Calculated properties

* BaYCuTe3 [Cmcm], Cu migration by the vacancy mechanism, charge: 1, path: the easiest that leads in all three directions: r²SCAN+rVV10 on a learned potential's paths migration energy for three-dimensional diffusion 1.89 eV
* double perovskite La2NiPtO6: r²SCAN+U distance between the nearest platinum and oxygen atoms 2.03 Å, distance between the nearest nickel and oxygen atoms 2.05 Å, distance between the nearest lanthanum and oxygen atoms 2.39 Å